Computed values

compound, symmetry, method, "resistivity times mean free path, ρλ (along c) [10⁻¹⁶ Ω m²]"
TiCaB4, No. 191, r²SCAN+rVV10, 18.67